The (10-11) facet of rhombohedral Ni4Zn in R-3m, #166 (4.3 Å slab) was studied in MACE-MPA-0 (machine-learned potential), where its surface energy equals 1.90 J/m².